compound & symmetry & case & functional & remark & result \\
\hline
Si & Fd$\bar{3}$m, cubic & fluorine interstitial at the Lomer edge dislocation, Burgers vector 1/2⟨110⟩, line along ⟨110⟩, glide plane (001), core structure: 5/7 ring, one defect per 15.4 Å of line & HSE06 on r2SCAN geometries & the same calculation in r2SCAN missed its lab check; the crystal between the cell's cores is strongly sheared & defect–dislocation binding energy for q = +1, positive for attraction 1.19 eV; defect–dislocation binding energy for q = -1, positive for attraction 1.40 eV \\
SiC & P63mc & N on C's site at the C core of the basal 30° Shockley partial, 4H polytype, Burgers vector 1/3⟨1-100⟩, line along ⟨11-20⟩, glide plane (0001), core structure: glide set, with its core atoms paired along the line, one defect per 12.3 Å of line & HSE06 on r2SCAN geometries & the same calculation in r2SCAN missed its lab check in Si & binding energy to the dislocation (positive = attractive) for a mid-gap Fermi level, charge state 0 at the core and +1 in the bulk 1.34 eV; defect–dislocation binding energy for q = +1, positive for attraction 0.43 eV \\